Calculated properties

LDA run on rhombohedral Cd3MgS3Se [R3m] finished: CBM effective mass = 0.14 m0
LDA run on tetragonal TiSi4C5 [I-4] finished: CBM effective mass = 1.05 m0
r2SCAN+SOC run on rhombohedral MgSnS3 [R-3] finished: CBM effective mass = 0.67 m0
LDA run on trigonal Rb2KAt3 [P-3m1] finished: CBM effective mass = 0.24 m0
r2SCAN+rVV10+SOC run on tetragonal Na2PbGeS4 [I-42m] finished: CBM effective mass = 1.40 m0
rVV10 run on ZrHfGeS6 [P3m1] (remark: doubtful: the gap is so narrow that the bands may be inverted) finished: CBM effective mass = 0.51 m0
PBEsol+U run on AlVO4 [F-43m] finished: CBM effective mass = 3.32 m0
TASK run on Cu2CdI4 [P-42m] (remark: doubtful) finished: CBM effective mass = 0.33 m0
TASK run on monoclinic MgSbTe2Br [C2/m] finished: CBM effective mass = 0.33 m0
GGA-PBEsol run on Ca3Ga2As4 [C2/c] finished: CBM effective mass = 0.32 m0
LDA run on trigonal GeAs4STe6 [P-3m1] (remark: doubtful: the gap is so narrow that the bands may be inverted) finished: CBM effective mass = 0.15 m0
HSE06 run on cubic MoSnO4 [P2_13] finished: CBM effective mass = 5.38 m0
LDA run on trigonal NaInS2 [P3m1] finished: CBM effective mass = 0.18 m0
r²SCAN run on triclinic TlHSiF6 [P1] finished: CBM effective mass = 0.82 m0
HISS+SOC run on rhombohedral In4LiI5 [R-3m] finished: CBM effective mass = 0.36 m0
GGA-PBEsol run on cubic LiTaIrIn [F-43m] finished: CBM effective mass = 0.42 m0